Computed values

Task: estimate the r²SCAN ΔSCF on r²SCAN+rVV10 geometries result for a Cl atom (in Cl3H2MoN; bonded to Mo; accepting 2 H bonds from O) of the adsorbed product of the step O-MoCl4* + NH3 → O-MoCl3(NH2)* + HCl (earlier: MoCl5 binds at O-H and loses Cl as HCl) on α-cristobalite SiO₂ (101) with silanol number αOH = 4.9 nm⁻² (single silanols) (coverage = 0.61/nm2) (remark: not checked against measurements; the product may have lower forms).
Answer: Cl 2p3/2 XPS chemical shift referenced to the Cl atom bonded to H in the free HCl molecule -2.85 eV, initial-state contribution to the chlorine 2p3/2 chemical shift from chlorine bonded to hydrogen in HCl vapour -0.43 eV and final-state effect on the Cl 2p3/2 core-electron binding energy shift from Cl bonded to H in gaseous HCl -2.42 eV